Calculated properties

Calculations on In2TeS5 (P1) with r2SCAN+rVV10 yield an electrons' least distance to the next band, among the states near their edge of 0.33 eV, an electron mass in the lightest direction of 0.54 mₑ, an electron mass in the heaviest direction of 7.18 mₑ, a distance from the electrons' edge to the other spin's of 0.00 eV, an electrons' distance to the next band at their edge of 0.64 eV and a holes' least distance to the next band, among the states near their edge of 0.12 eV.

With r2SCAN+rVV10, we obtain for MgCdSe2 (P-4m2) an electrons' least distance to the next band, among the states near their edge of 1.60 eV, an electron mass in the lightest direction of 0.17 mₑ, an electron mass in the heaviest direction of 0.19 mₑ, a distance from the electrons' edge to the other spin's of 0.00 eV, an electrons' distance to the next band at their edge of 1.67 eV and a holes' least distance to the next band, among the states near their edge of 0.00 eV.

With r2SCAN+rVV10, we obtain for RaLaAuS3 (Cmcm, orthorhombic) an electrons' least distance to the next band, among the states near their edge of 0.18 eV, an electron mass in the lightest direction of 0.31 mₑ, an electron mass in the heaviest direction of 0.37 mₑ, a distance from the electrons' edge to the other spin's of 0.00 eV, an electrons' distance to the next band at their edge of 0.50 eV and a holes' least distance to the next band, among the states near their edge of 0.08 eV.

Calculations on Al2TeS5 (P1) with r2SCAN+rVV10 yield an electrons' least distance to the next band, among the states near their edge of 0.39 eV, an electron mass in the lightest direction of 0.37 mₑ, an electron mass in the heaviest direction of 4.42 mₑ, a distance from the electrons' edge to the other spin's of 0.00 eV, an electrons' distance to the next band at their edge of 0.48 eV and a holes' least distance to the next band, among the states near their edge of 0.19 eV.

With r2SCAN+rVV10, we obtain for Tl2TeS4 (C2/m) an electrons' least distance to the next band, among the states near their edge of 0.33 eV, an electron mass in the lightest direction of 0.27 mₑ, an electron mass in the heaviest direction of 0.96 mₑ, a distance from the electrons' edge to the other spin's of 0.00 eV, an electrons' distance to the next band at their edge of 0.58 eV and a holes' least distance to the next band, among the states near their edge of 0.70 eV.